Simulation summary

## 2H-TaS2 (P63/mmc), Mg substituting for Ta, 1 in 8
r2SCAN-L results
remark: doubtful: the cells may differ in a second way, such as a distortion that only some of them made, so their differences needn't come from the stated change
D(E) averaged from about 0.4 eV below to about 0.4 eV above E$_F$: 0.528 states/eV per atom

## CdZn4Te5 (Cm), (010) surface, 8.7 Å film
HSE06 results
valence band maximum below the vacuum level: 5.76 eV

## intermetallic HfTiMoCo (F$\bar{4}$3m, no. 216)
rev-vdW-DF2 results
D(E) averaged from about 0.2 eV below to about 0.2 eV above E$_F$: 0.935 states/eV per atom
Fermi-surface average of v$_F$: 3.005 10⁵ m/s

## Ag$_3$Ca$_3$As$_2$P (P$\bar{6}$2m, no. 189)
r2SCAN results
average volume per atom: 20.9 A^3/atom